Computed values

With DFT-HSE06, we obtain for Ac2YTl3Te6 [C2/m, No. 12] an average bond length from Ac to its 6 closest atoms of 3.322 Å and an average bond length from Y to its 6 closest atoms of 3.130 Å.
Calculations on Na3La2AcTe6 [C2/m, No. 12] with DFT-r2SCAN yield an average bond length from Ac to its 6 closest atoms of 3.321 Å and an average bond length from La to its 6 closest atoms of 3.249 Å.